DFT results

According to HSE06, N on O's site next to a vacancy of O in monoclinic HfO2 (space group P21/c) (charge 0, spin 1/2, on the O site with 4 Hf at a mean 2.20 Å and the O site with 3 Hf at a mean 2.08 Å, about C1 symmetry, nucleus: Hf with 5 O at 2.05 to 2.25 Å and 1 N at 2.08 Å, 3.44 Å from the atom with the most spin) (remark: hardly checked against measurements for such a metal; the orbital term is left out, and may be large; the isotropic part lacks core polarization) has an isotropic ¹⁷⁷Hf hyperfine coupling a of 37.0 MHz and an axial ¹⁷⁷Hf hyperfine coupling b (A∥ = a + 2b) of 7.33 MHz.